ωB97M-V//ωB97X-D3(BJ) run on gas-phase protolysis MoHCp(CO)3 + HCl → MoCpCl(CO)3 + H2 finished: Eckart κ(T) for the highest transition state at T = 100 °C = 1.3, Eckart κ(T) for the highest transition state at T = 200 °C = 1.2, Eckart κ(T) for the highest transition state at T = 300 °C = 1.1, Eckart κ(T) for the highest transition state at T = 400 °C = 1.1
HSE06 on r²SCAN geometries run on amorphous multicomponent oxide with In, Ga and Zn cations in a mole ratio of 3:1:1, In atom (bonded to 6 O; 3.51 Å from the defect) at an O vacancy holding one H (charge -1; as H on metal; the missing O was bonded to 2 In, 1 Ga and 1 Zn; nearest metals Zn at 2.0 Å, Ga at 2.1 Å, In at 2.3 Å, In at 2.5 Å and In at 3.2 Å) (remark: such values missed their lab check, which had only other elements; a learned potential made the glass; it may ionize in a larger cell; metals trap two of the electrons, and in HSE06 such forms are almost never as stable as charge +1) finished: C_Q (e²qQ/h) of ¹¹⁵In = 247 MHz